DFT results

Li2ZnBr2I2 [P1], +1% [010] uniaxial strain by SG4 → calculated smallest direct gap 3.464 eV
C6H16O4P2 [P-1] by DFT-LDA (remark: doubtful: it includes the strain energy of another functional's geometry) → formation energy -0.49 eV/atom
Ag3Mn3VTe8 [R-3m] by DFT (PBEsol) (remark: without LO-TO splitting) → highest zone-center phonon 212 cm-1
ZrTi2Pt [Ama2], lattice parameters set to Ti2VPt values by r2SCAN meta-GGA → density of states within about 0.2 eV of the Fermi level 1.036 states/eV per atom
RuRhCo2Al4 [I4/mmm] by HSE12s → density of states within about 0.2 eV of the Fermi level 0.140 states/eV per atom, shear modulus (Hill average) 149.2 GPa, Young's modulus (Hill average) 363.3 GPa, elastic constant C11 411.2 GPa, elastic constant C12 112.5 GPa, elastic constant C13 116.8 GPa
Mn2Mo2Cr3Ru [Pmmm], at a pressure of 6 GPa by DFT (PBEsol) (remark: doubtful) → lattice constant a 2.945 Å, lattice constant b 4.083 Å, lattice constant c 8.218 Å, density 9.390 g/cm³, mean distance to the nearest neighbour 2.492 Å, shortest distance from Mn to its first shell of neighbours 2.505 Å
V2MoO8 [Cmm2], -0.75% [100] uniaxial strain by PBEsol+U → electron effective mass 1.00 m_e
TiRuSi [Pnma], -1% uniaxial strain along [010] by r2SCAN meta-GGA → lattice constant a 6.119 Å, lattice constant b 3.938 Å, lattice constant c 7.161 Å, density 6.814 g/cm³, mean distance to the nearest neighbour 2.481 Å, shortest distance from Ru to its first shell of neighbours 2.374 Å
NiWSe4 [P2/c] by HSE06 hybrid DFT → volume 18.7 Å³/atom
MnFe3S4 [P-42m] by rev-vdW-DF2+SOC → magnetic moment 0.13 μB/atom
Ga2Al4N3P3 [Cm], (100) biaxial strain, ε = +2% by HSE06 hybrid DFT → calculated band gap 1.15 eV
TiNbAl6 [Cmme], at a pressure of 8 GPa by r2SCAN meta-GGA → longest distance from Al to its first shell of neighbours 2.829 Å, change in volume -5.509 %